Simulation summary

With r2SCAN+rVV10, we obtain for trigonal ordered MoTe0.5Se1.5 (P3m1) a Mo RMS displacement per axis at 0 K of 0.032 angstrom, a Te RMS displacement per axis at 0 K of 0.033 angstrom and a Se RMS displacement per axis at 0 K of 0.037 angstrom.

Calculations on monoclinic DyTaO4 (C2/c) (at 600 K) with r2SCAN yield a κ_lat of 3.1 W m⁻¹ K⁻¹, an isotopically pure κ_ph of 3.1 W m⁻¹ K⁻¹, a lattice thermal conductivity κ_L for 100 nm grains of 2.6 W m⁻¹ K⁻¹, a lattice thermal diffusivity (D_lat) of 1.0 mm²/s, a constant-volume volumetric heat capacity ρc_v of 3.13 MJ/(m³ K) and a heat-capacity-weighted anharmonic linewidth (% of frequency) of 4.7.